| compound | space group | method | result |
|---|---|---|---|
| tetradymite-type Sb2Te2Se | R-3m | r2SCAN+rVV10 | elastic constant (C11) 82.5 GPa; elastic constant (C12) 19.8 GPa; elastic constant (C13) 17.2 GPa; elastic constant (C33) 33.1 GPa; elastic constant (C44) 16.7 GPa; elastic constant (C14) -8.7 GPa |
| Mg2Rh2Ga3 intermetallic | C2/m | DFT (r2SCAN) | elastic constant (C44) 80.3 GPa; elastic constant (C55) 37.9 GPa; elastic constant (C66) 49.9 GPa; elastic constant (C15) 11.3 GPa; elastic constant (C25) 0.9 GPa; elastic constant (C35) 22.4 GPa |
| Sr2Sb2O2S3 | C2/m | DFT (r2SCAN) | elastic constant (C44) 15.6 GPa; elastic constant (C55) 35.0 GPa; elastic constant (C66) 16.4 GPa; elastic constant (C15) 7.6 GPa; elastic constant (C25) 9.5 GPa; elastic constant (C35) 10.9 GPa |
| BaPbSi2O6 | Cmcm | DFT (r2SCAN) | elastic constant (C11) 152 GPa; elastic constant (C12) 23.1 GPa; elastic constant (C13) 34.1 GPa; elastic constant (C22) 120 GPa; elastic constant (C23) 25.2 GPa; elastic constant (C33) 188 GPa |
| cesium titanium fluoride Cs2TiF6 | Fm-3m | DFT (r2SCAN) | elastic constant (C11) 25.4 GPa; elastic constant (C12) 13.4 GPa; elastic constant (C44) 6.6 GPa |
| C3H15Cl3MnNO3P | P2_1 | r2SCAN+rVV10 | elastic constant (C44) 11.4 GPa; elastic constant (C55) 13.0 GPa; elastic constant (C66) 8.8 GPa; elastic constant (C15) 2.3 GPa; elastic constant (C25) -1.2 GPa; elastic constant (C35) 3.1 GPa |
| copper indium titanium sulfide CuInTiS3 | P2_1/m | DFT (r2SCAN) | elastic constant (C44) 29.1 GPa; elastic constant (C55) 24.3 GPa; elastic constant (C66) 23.6 GPa; elastic constant (C15) 0.3 GPa; elastic constant (C25) 6.4 GPa; elastic constant (C35) 21.0 GPa |
| Mg6PdZn5 intermetallic | P2/m | DFT (r2SCAN) | elastic constant (C44) 59.6 GPa; elastic constant (C55) 11.6 GPa; elastic constant (C66) 57.4 GPa; elastic constant (C15) 5.5 GPa; elastic constant (C25) -3.6 GPa; elastic constant (C35) -4.6 GPa |
| Nb2Ni3Rh3 intermetallic | Pmmm | DFT (r2SCAN) | elastic constant (C44) 149 GPa; elastic constant (C55) 136 GPa; elastic constant (C66) 158 GPa |
| PbBrF | P4/nmm | DFT (r2SCAN) | elastic constant (C11) 78.0 GPa; elastic constant (C12) 39.2 GPa; elastic constant (C13) 32.4 GPa; elastic constant (C33) 32.9 GPa; elastic constant (C44) 19.8 GPa; elastic constant (C66) 29.2 GPa |
| Sr2Cu5Zn5 | Pmmm | DFT (r2SCAN) | elastic constant (C11) 140 GPa; elastic constant (C12) 67.6 GPa; elastic constant (C13) 59.9 GPa; elastic constant (C22) 112 GPa; elastic constant (C23) 49.0 GPa; elastic constant (C33) 107 GPa |
| Mg3Ag2Ga4 | C2/m | DFT (r2SCAN) | elastic constant (C46) -13.2 GPa |
| yttrium iridium oxide Y2IrO6 | P2_1/c | DFT (r2SCAN) | elastic constant (C44) 62.2 GPa; elastic constant (C55) 38.5 GPa; elastic constant (C66) 59.8 GPa; elastic constant (C15) -16.0 GPa; elastic constant (C25) 3.8 GPa; elastic constant (C35) -11.3 GPa |
| Sr4P2Se | Fd-3m | r2SCAN+rVV10 | elastic constant (C11) 40.8 GPa; elastic constant (C12) 31.8 GPa; elastic constant (C44) 13.7 GPa |
| Y2Sc intermetallic | Cm | DFT (r2SCAN) | elastic constant (C44) 27.3 GPa; elastic constant (C55) 31.7 GPa; elastic constant (C66) 28.3 GPa; elastic constant (C15) -3.1 GPa; elastic constant (C25) 6.0 GPa; elastic constant (C35) 2.4 GPa |
| yttrium gold selenide Y3AuSe2 | Immm | r2SCAN+rVV10 | elastic constant (C44) 28.1 GPa; elastic constant (C55) 63.4 GPa; elastic constant (C66) 24.7 GPa |
| YbZn11 intermetallic | I4_1/amd | DFT (r2SCAN) | elastic constant (C11) 166 GPa; elastic constant (C12) 49.4 GPa; elastic constant (C13) 50.0 GPa; elastic constant (C33) 174 GPa; elastic constant (C44) 56.5 GPa; elastic constant (C66) 41.7 GPa |
| CaLaNiCu intermetallic | Amm2 | DFT (r2SCAN) | elastic constant (C44) 22.6 GPa; elastic constant (C55) 19.4 GPa; elastic constant (C66) 16.7 GPa |
| C10H14N2NiO6 | P2_1 | r2SCAN+rVV10 | elastic constant (C46) -0.9 GPa |
| KBe4(BO3)3 | P2/c | DFT (r2SCAN) | elastic constant (C44) 80.8 GPa; elastic constant (C55) 63.1 GPa; elastic constant (C66) 74.7 GPa; elastic constant (C15) 36.9 GPa; elastic constant (C25) 6.8 GPa; elastic constant (C35) 38.2 GPa |
| Mn3Fe2Ti(PO4)6 | P1 | r2SCAN+U | elastic constant (C11) 236 GPa; elastic constant (C12) 108 GPa; elastic constant (C13) 92.1 GPa; elastic constant (C22) 238 GPa; elastic constant (C23) 92.2 GPa; elastic constant (C33) 180 GPa |
| barium scandium oxide Ba2Sc2O5 | Ima2 | DFT (r2SCAN) | elastic constant (C44) 47.9 GPa; elastic constant (C55) 56.9 GPa; elastic constant (C66) 56.3 GPa |
| CF-type CaAl2O4 | - | DFT (r2SCAN) | elastic constant (C44) 140 GPa; elastic constant (C55) 140 GPa; elastic constant (C66) 121 GPa |
| Sc4CuGa3 intermetallic | R-3m | DFT (r2SCAN) | elastic constant (C11) 166 GPa; elastic constant (C12) 56.3 GPa; elastic constant (C13) 40.6 GPa; elastic constant (C33) 180 GPa; elastic constant (C44) 37.1 GPa; elastic constant (C14) -26.8 GPa |